Computed values

Compound & Space group & Case & Method & Result \\
\hline
AlBN$_2$ & P3m1, No. 156 & +2% isotropic strain within the (0001) plane & PBEsol & orientationally averaged effective hole mass (harmonic average) 0.800 mₑ; energy relative to the unstrained structure 10.59 meV atom⁻¹; average in-plane stress (tensile positive) 10.17 GPa \\
MnCr$_2$O$_5$ & Cmcm, No. 63 & - & r2SCAN & net spin moment 1.12 μ_B/atom \\